DFT results

DFT-r2SCAN run on LiAg3O4 (Cmmm) finished: ΔEf = -0.51 eV atom⁻¹
r2SCAN+rVV10 run on CdGa2GeAs4 (I-42m), (102) surface finished: surface formation energy = 0.77 J/m^2
r2SCAN+D4, with independent particles run on alpha-Ta2C (P-3m1) finished: k (film, λ = 248 nm) = 2.31, film RI at 248 nm = 2.61
r2SCAN+rVV10 with independent particles and HSE06's gap, where absorption reaches 1 per μm run on K2AgIrCl6 (P-3m1) (remark: by direct transitions alone, 0.44 eV above the indirect gap) finished: photon energy at which the absorption coefficient reaches 1 μm⁻¹ = 3.71 eV
DFT-r2SCAN run on VIrBe4(20-21) surface (P6_3mc) finished: surface formation energy = 2.73 J/m^2
an independent-particle absorption spectrum (r2SCAN+rVV10, shifted to HSE06's gap) run on beta-TaON (P21/c) finished: calculated absorption onset relative to the band gap = 0.32 eV, refractive-index anisotropy at 589 nm = 0.247, refractive index at 589 nm = 2.81
r2SCAN+rVV10 run on AgMgGaTe3 (Cm) finished: net magnetization = 0.00 μ_B/atom
DFT-r2SCAN run on Ba2LuCuO4 (P4/mmm) finished: density = 6.45 g/cc, energy relative to competing phases = 1 meV atom⁻¹, cohesive energy = 5.67 eV atom⁻¹